## Gd0.25Bi1.75Sn2O7 [Fd-3m], random substitutional alloy
DFT-HSE06 results
remark: The cell didn't keep the structure that is given, since the atoms of one kind of site moved 0.34 Å together, so its values are those of a distorted form
theoretical energy gap: 4.06 eV

## β-gallium oxide, H_i-Sn_Ga associate
DFT-HSE06 results
(0/2+) CTL above the VBM: 3.96 eV
(0/2+) CTL below the CBM: 0.22 eV

## diamond-cubic germanium [Fd-3m], F_i-B_Ge associate
DFT-HSE06 results
remark: shallow levels aren't counted
highest stable charge state q_max: 0 e
min. stable charge state: -2 e

## CrTeCl [P3m1]
DFT-HSE06 results
theoretical E_g (1L): 1.02 eV

## monoclinic Li4SeO5 [C2/c], Na_Li, site 8f at 0.11 0.17 0.44, in the growth that favours it most
r²SCAN with HSE06 band edges results
formation energy with the Fermi level at midgap: 0.53 eV

## triclinic Cu2InAlSe3S(100) surface [P1], terminated by Se over In, Se and Al, from the bulk band edges
DFT-r2SCAN results
E_vac − E_VBM: 5.27 eV

## tetragonal LaBiOSe2 [P4/nmm], V_Se, site 2c at 0.25 0.25 0.81, in the growth that favours it most
r²SCAN+rVV10 with HSE06 band edges results
remark: further charges may be stable; By its imaginary polar vibration the perfect crystal would distort at 0 K, and these numbers are for the undistorted form
formation energy at the VBM for charge state +2: -0.83 eV
formation energy at the VBM for charge state +1: 0.18 eV
formation energy at the VBM for charge state 0: 1.20 eV

## rhombohedral Sr3ZnPtO6(11-20) surface [R-3c], terminated by 2 Sr over 2 O
DFT-r2SCAN results
depth of empty surface states below the conduction band minimum: 0.73 eV
directionally averaged tensile surface stress: 1.2 N/m

## zincblende SiGe, B_Ge-As_Si associate, an ordered alloy
DFT-r2SCAN results
lowest energy found relative to the nearest-neighbour configuration for defects 4.6 Å apart in charge state 0: 0.00 eV

## monoclinic Pr2(HPO3)3·H2O [P2_1/c], V_O, site 4e at 0.34 0.12 0.8
r²SCAN with HSE06 band edges results
remark: further charges may be stable; 4f levels left out
(0/2+) CTL above the VBM: 2.82 eV
(0/2+) CTL below the CBM: 4.61 eV

## monoclinic K2Ca(SO4)2·H2O(001) surface [P2_1/m], terminated by O over O and S, from the bulk band edges
DFT-r2SCAN results
E_vac − E_VBM: 7.13 eV

## tetragonal CdZnGe2P4 [I-4], In_Cd, in the growth that favours it most
r²SCAN with HSE06 band edges results
formation energy with the Fermi level at midgap: 0.14 eV

## tetragonal SrZnAsF(101) surface [P4/nmm], terminated by As over ZnF, from the bulk band edges
DFT-HSE06 results
E_vac − E_VBM: 4.69 eV

## wurtzite gallium nitride [P6_3mc], Si_Ga-Cd_Ga associate
DFT-r2SCAN results
lowest energy found relative to the nearest-neighbour configuration for defects 4.5 Å apart in charge state 0: 0.29 eV

## baddeleyite-type hafnium oxide, V_O-C_O associate
PBE0 results
remark: C_O–v_O(+8) may not be converged; the host may rearrange around C_O(+6); C_O(+6) may not be converged
binding energy (energy released on pairing) for C_O^{6+} + V_O^{2+} → (C_O-V_O)^{8+}: -2.38 eV

## tetragonal Rb2In3(101) surface [I4/mmm], terminated by Rb over In
DFT-r2SCAN results
shift of the outer Rb atoms toward the vacuum, relative to the slab midplane: 0.51 Å

## GdAl0.75Sc0.25O3 [Pnma], random substitutional alloy
DFT-HSE06 results
theoretical energy gap: 6.60 eV

## CdZnTe2 [R3m], Zn vacancy, in the growth that favours it most
r²SCAN+rVV10 with HSE06 band edges results
remark: further charges may be stable
formation energy with the Fermi level at midgap: 0.62 eV

## orthorhombic LaNiGa2(001) surface [Cmmm], terminated by Ni2Ga3 over La2Ga
DFT-r2SCAN results
WF: 4.55 eV

## monoclinic RbWOBr4 [C2/m]
r²SCAN+U+rVV10 results
electron affinity E_EA of the free-standing monolayer: 5.60 eV
overall nucleus-to-nucleus thickness of the 2D sheet: 3.64 Å
centre-to-centre layer separation in the crystal: 6.30 Å
minimum interatomic separation between neighbouring layers: 3.71 Å

## monoclinic CuC4ONH7Cl(110) surface [C2/m], terminated by O over H
r²SCAN+rVV10 results
shift of the outer O atoms toward the vacuum, relative to the slab midplane: 0.02 Å

## monoclinic Ca2GaRuO6(10-1) surface [P2_1/c], terminated by a half-occupied layer of O over a half-occupied layer of O and O, from the bulk band edges
DFT-HSE06 results
conduction band minimum below the vacuum level: 4.78 eV

## 4H-silicon carbide, Ti_Si-F_C associate
DFT-HSE06 results
metastable (2+/3+) CTL above the VBM: 1.05 eV
metastable (2+/3+) CTL below the CBM: 2.09 eV
metastable (1+/2+) CTL above the VBM: 1.04 eV
metastable (1+/2+) CTL below the CBM: 2.10 eV

## Sc2Ge3 [Immm], (010) surface, ending in Ge over Sc2Ge
DFT-r2SCAN results
directionally averaged tensile surface stress: 1.6 N/m